DFT results

Formula  Case  Theory  Remark  Result
amorphous HfO2 with 6.7 OH per nm²  reaction O-[C5H13O2Si]* + HfCp(NMe2)3 → O-Hf(C5H5)(NMe2)2* + [C5H13O2Si]NMe2* (HfCp(NMe2)3 = (cyclopentadienyl)tris(dimethylamido)hafnium) at a full inhibitor layer of trimethoxy(propyl)silane (bound by Si(nPr)(OMe)3 + H* → SiC5H13O2* + CH4O; 2.5 per nm²), less one molecule per cell,, 1.19 nm² cell, gas at 10 Pa  transition-state theory on r²SCAN+rVV10  not checked against measurements; a higher saddle may lie on the way; an unconfirmed saddle; one patch of a glass that a learned potential made; with estimated vibrations  log10(ν / s⁻¹) of the reaction out of the adsorbed state at 250 °C 10.0; log10(k/s⁻¹) from the adsorbed state at 250 °C -9.9
amorphous Al2O3 with 7.2 OH per nm², carrying the product of Mo(cht)(CO)3 → Mo(cht)(CO)2* + CO  reaction Mo(cht)(CO)2* + H2 → Mo(cht)(CO)(H2)* + CO, 1.11 nm² cell, gas at 10 Pa  transition-state theory on r²SCAN+rVV10  not checked against measurements; one patch of a glass that a learned potential made; the ligand could probably leave far faster unaided; the slab has a lower form  log10(ν / s⁻¹) of the reaction out of the adsorbed state at 250 °C 13.7; log10(k/s⁻¹) from the adsorbed state at 250 °C -4.5
bare TiN(100) surface  reaction MoO2Cl2 → MoO2Cl* + Cl* at a full inhibitor layer of HCOOH (bound by HCOOH → CHO2* + ½ H2; 5.6 per nm²), at a gas pressure of 10 Pa, in a 1.78 nm² simulation cell  transition-state theory on r²SCAN+rVV10  not checked against measurements; from a constrained structure, not a true saddle; the inhibitors move aside, over an unknown barrier; with estimated vibrations  log10(ν / s⁻¹) of the reaction out of the adsorbed state at 400 °C 10.5; log10(k/s⁻¹) from the adsorbed state at 400 °C -2.7
amorphous Si3N4 with 4.3 NH2 and 4.3 NH per nm²  reaction Ru(cymene)(chd) → Ru(cymene)* + chd (Ru(cymene)(chd) = (1,3-cyclohexadiene)(p-cymene)ruthenium), 1.16 nm² cell, gas at 10 Pa  transition-state theory on r²SCAN+rVV10  this method missed its lab check on sticking probabilities; a lower path may exist; its edge-sharing tetrahedra may be unusually reactive; one patch of a glass that a learned potential made; the slab has a lower form; with estimated vibrations  log10(ν / s⁻¹) of the reaction out of the adsorbed state at 250 °C 13.6; log10(k/s⁻¹) from the adsorbed state at 250 °C -15.1
amorphous SiO2 with 4.1 OH per nm²  reaction [C2F3O2]* + HfCl4 → Cl* + [C2F3O2]HfCl3 at a full inhibitor layer of CF3COOH (bound by CF3COOH + OH* → C2O2F3* + H2O; 3.4 per nm²), 1.45 nm² cell, gas at 10 Pa  transition-state theory on r²SCAN+rVV10  not checked against measurements; an unconfirmed saddle; one patch of a glass that a learned potential made; the slab has a lower form; with estimated vibrations  log10(ν / s⁻¹) of the reaction out of the adsorbed state at 250 °C 13.1; log10(k/s⁻¹) from the adsorbed state at 250 °C -0.3
Cu2O(100) model of the Cu native oxide, with 5.6 bridging OH sites per nm²  reaction Hf(MeCp)2Me(OMe) → Hf(MeCp)2(OMe)* + Me* (Hf(MeCp)2Me(OMe) = methoxo(methyl)bis(methylcyclopentadienyl)hafnium), at a gas pressure of 10 Pa, in a 1.43 nm² simulation cell  transition-state theory on r²SCAN+rVV10  this method missed its lab check on sticking probabilities; with estimated vibrations  log10(ν / s⁻¹) of the reaction out of the adsorbed state at 250 °C 11.3; log10(k/s⁻¹) from the adsorbed state at 250 °C 1.2
bare Cu(111)  reaction HfCp(NMe2)3 → Hf(C5H5)(NMe2)2* + NMe2* (HfCp(NMe2)3 = (cyclopentadienyl)tris(dimethylamido)hafnium) at a full inhibitor layer of pyrrole (bound by pyrrole → C4H4N* + ½ H2; 4.0 per nm²), less one molecule per cell,, 1.48 nm² cell, gas at 10 Pa  transition-state theory on r²SCAN+rVV10  not checked against measurements; a surface atom is drawn up, over an unknown barrier; from a constrained structure, not a true saddle; the inhibitors move aside, over an unknown barrier; with estimated vibrations  log10(ν / s⁻¹) of the reaction out of the adsorbed state at 250 °C 9.8; log10(k/s⁻¹) from the adsorbed state at 250 °C -7.3
pristine C54-TiSi2(001)  reaction RuCpEt(CO)2 → Ru(C5H5)Et(CO)* + CO* (RuCpEt(CO)2 = dicarbonyl(cyclopentadienyl)(ethyl)ruthenium), at a gas pressure of 10 Pa, in a 1.57 nm² simulation cell  transition-state theory on r²SCAN+rVV10  this method missed its lab check on sticking probabilities; a higher saddle may lie on the way; includes a rearrangement of the surface; other bonds change too; the adsorbed molecule has a nearly broken bond; the slab has a lower form  log10(ν / s⁻¹) of the reaction out of the adsorbed state at 250 °C 12.7; log10(k/s⁻¹) from the adsorbed state at 250 °C 11.2
bare W(110) surface  reaction Hf(OtBu)4 → Hf(OtBu)3* + OtBu* (Hf(OtBu)4 = tetrakis(tert-butoxo)hafnium) at a full inhibitor layer of ethanol (bound by EtOH → C2H5O* + ½ H2; 6.7 per nm²), at a gas pressure of 10 Pa, in a 1.48 nm² simulation cell  transition-state theory on r²SCAN+rVV10  not checked against measurements; from a constrained structure, not a true saddle; with estimated vibrations  log10(ν / s⁻¹) of the reaction out of the adsorbed state at 250 °C 9.8; log10(k/s⁻¹) from the adsorbed state at 250 °C -56.2
bare Ru(0001) surface  reaction [C2H3O2]* + Hf(NMe2)4 → NMe2* + [C2H3O2]Hf(NMe2)3* (Hf(NMe2)4 = tetrakis(dimethylamido)hafnium) at a full inhibitor layer of acetic acid (bound by AcOH → C2H3O2* + ½ H2; 7.6 per nm²), at a gas pressure of 10 Pa, in a 1.57 nm² simulation cell  transition-state theory on r²SCAN+rVV10  not checked against measurements; from a constrained structure, not a true saddle; with estimated vibrations  log10(ν / s⁻¹) of the reaction out of the adsorbed state at 250 °C 8.6; log10(k/s⁻¹) from the adsorbed state at 250 °C -35.7
hydroxylated m-ZrO2(-111), bridging OH coverage 4.5 nm⁻²  reaction MoOCl4 → MoOCl3* + Cl*, at a gas pressure of 10 Pa, in a 1.33 nm² simulation cell  transition-state theory on r²SCAN+rVV10  this method missed its lab check on sticking probabilities; includes a rearrangement of the surface; with estimated vibrations  log10(ν / s⁻¹) of the reaction out of the adsorbed state at 250 °C 12.9; log10(k/s⁻¹) from the adsorbed state at 250 °C 4.7
Si(110) at 1 ML H coverage (one H on every top-layer Si)  reaction Si-H* + PCl3 → Si-PCl2* + HCl, at a gas pressure of 10 Pa, in a 1.25 nm² simulation cell  transition-state theory on r²SCAN+rVV10  this method missed its lab check on sticking probabilities; with estimated vibrations  log10(ν / s⁻¹) of the reaction out of the adsorbed state at 250 °C 12.6; log10(k/s⁻¹) from the adsorbed state at 250 °C -6.3
bare Mo(110) surface  reaction SiMe2(NMe2)2 → SiMe2(NMe2)* + NMe2* (SiMe2(NMe2)2 = bis(dimethylamino)dimethylsilane), at a gas pressure of 10 Pa, in a 1.12 nm² simulation cell  transition-state theory on r²SCAN+rVV10  this method missed its lab check on sticking probabilities; crowded by its periodic images  log10(ν / s⁻¹) of the reaction out of the adsorbed state at 250 °C 13.3; log10(k/s⁻¹) from the adsorbed state at 250 °C 12.6
amorphous Si2N2O (1.7 NH2/nm², 3.4 OH/nm², 3.4 NH/nm²)  reaction N-H* + Si2H6 → N-SiH2(SiH3)* + H2, at a gas pressure of 10 Pa, in a 1.18 nm² simulation cell  transition-state theory on r²SCAN+rVV10  this method missed its lab check on sticking probabilities; its edge-sharing tetrahedra may be unusually reactive; one patch of a glass that a learned potential made; the slab has a lower form; with estimated vibrations  log10(ν / s⁻¹) of the reaction out of the adsorbed state at 250 °C 10.9; log10(k/s⁻¹) from the adsorbed state at 250 °C -3.4
wurtzite CoO(0001) with 5.7 bridging OH per nm² (a model of cobalt's native oxide)  reaction HfCl4 → HfCl3* + Cl* at a full inhibitor layer of acetylacetone (enol) (bound by Hacac + OH* → C5H7O2* + H2O; 2.8 per nm²), less one molecule per cell,, 1.40 nm² cell, gas at 10 Pa  transition-state theory on r²SCAN+rVV10  not checked against measurements; an unconfirmed saddle; with estimated vibrations  log10(ν / s⁻¹) of the reaction out of the adsorbed state at 250 °C 13.1